Calculated properties

r²SCAN run on InAlBN₃ [No. 8], neutral boron-on-aluminum antisite defect (B_Al) (site 2 of 2), 36-atom cell, from the pure elements (remark: doubtful: it includes the strain energy of another functional's geometry) finished: formation energy = 1.50 eV
SevenNet-l3i5 (machine-learned potential) run on TaSnSe₄ [No. 164], neutral copper interstitial defect (Cuᵢ), 24-atom cell, from the pure elements (remark: doubtful: it includes the strain energy of another functional's geometry) finished: formation energy = 0.42 eV
LDA run on Ti2CoNiSi8 [Cmmm], neutral Si-on-Ti antisite, 24-atom cell, from the pure elements (remark: doubtful: it includes the strain energy of another functional's geometry) finished: formation energy = 3.56 eV
SevenNet-0 (machine-learned potential) run on ordered In₀.₂₅Ga₀.₂₅Al₀.₅N [No. 8], neutral gallium-site vacancy (V_Ga) (site 1 of 2), 32-atom cell, from the pure elements finished: formation energy = 6.84 eV
PBEsol run on ordered Sn₀.₅Si₄.₅C [No. 8], neutral hydrogen interstitial defect (Hᵢ), 36-atom cell, from the pure elements finished: formation energy = 0.11 eV
SevenNet-0 (machine-learned potential) run on Ga₂S₂Te [No. 109], neutral gallium self-interstitial (Gaᵢ), 30-atom cell, from the pure elements finished: formation energy = 0.35 eV
SCC-DFTB (tight binding) run on Si, neutral lattice vacancy (V_Si), 54-atom cell, from the pure elements finished: formation energy = 4.18 eV; vs measured: Si (Fd-3m): vacancy formation energy 3.95 eV (single crystal, from unified metal diffusion and crystal growth defect data)
PBEsol run on Li₂NiIn [No. 216], neutral nickel-site vacancy (V_Ni), 32-atom cell, from the pure elements finished: formation energy = 0.53 eV
LDA run on Hf2ZrS4Se2 [C2/m], neutral S-on-Se antisite, 27-atom cell, from the pure elements (remark: doubtful: it includes the strain energy of another functional's geometry) finished: formation energy = -0.70 eV
PBE run on Ti₂TaRuAl₈ [No. 38], neutral tantalum-on-titanium antisite defect (Ta_Ti) (site 2 of 2), 36-atom cell, from the pure elements finished: formation energy = 0.59 eV
PBEsol run on beta-Si₃N₄, neutral nitrogen-site vacancy (V_N) (site 2 of 2), 28-atom cell, Si-rich finished: formation energy = 3.34 eV
PBE run on Ba₂ScTaO₆ [No. 25], neutral hydrogen interstitial defect (Hᵢ), 30-atom cell, from the pure elements finished: formation energy = 0.85 eV
SevenNet-0+D3(BJ) (machine-learned potential) run on YSc₃AlN₅ [No. 160], neutral scandium-site vacancy (V_Sc) (site 2 of 3), 30-atom cell, from the pure elements finished: formation energy = 8.33 eV
LDA run on W₂Mo [No. 164], neutral molybdenum-on-tungsten antisite defect (Mo_W), 27-atom cell, Mo-rich (remark: doubtful: it includes the strain energy of another functional's geometry) finished: formation energy = 0.01 eV
PBE run on Li2ClBr [P4/mmm], neutral Cl-on-Br antisite, 32-atom cell, from the pure elements finished: formation energy = -0.50 eV
r²SCAN run on ZrTe2 [P-3m1], neutral Te interstitial, 27-atom cell, Te-rich (remark: doubtful: it includes the strain energy of another functional's geometry) finished: formation energy = 3.91 eV